## Hf4NiSn [No. 124]
rev-vdW-DF2 results
density of states within about 0.4 eV of the Fermi level: 1.076 states/eV per atom

## In2Al6P5As3 [P3m1], neutral P vacancy (site 1 of 5), 48-atom cell
DFT (PBEsol) results
remark: doubtful
net spin moment of the cell: 0.250 μB
largest spin moment on one atom: 0.023 μB

## tungsten diphosphide (WP2) [No. 36], W-site Zn, 1 in 12
DFT (r2SCAN) results
substitution energy: 2.8 eV

## Cr2FeRhN [P4/mmm], neutral Fe vacancy, 30-atom cell
BEEF-vdW results
remark: doubtful
density of states within about 0.4 eV of the Fermi level: 1.240 states/eV per atom
spin polarisation near the Fermi level: 7.45 %
net spin moment of the cell: 5.151 μB
largest spin moment on one atom: 1.307 μB

## Nb3S [No. 5], Nb-site Zr (4-fold site), 1 in 24
DFT (PBEsol) results
substitution energy: -0.4 eV

## LaZn3N3 [No. 194], neutral Zn vacancy (3-fold site), 42-atom cell
DFT (PBEsol) results
remark: doubtful: the moment doesn't fit the electron count, so bands are partly filled on this k-mesh
net spin moment of the cell: 1.5 μB
largest spin moment on one atom: 0.298 μB

## ThOsSi3 [I4mm], neutral Os vacancy, 25-atom cell
DFT (r2SCAN) results
mean outward shift of the defect site's first shell of neighbours: -0.127 Å
largest shift of a host atom: 0.180 Å

## W2Ru3Co3 [No. 187]
DFT (LDA) results
density of states within about 0.4 eV of the Fermi level: 0.967 states/eV per atom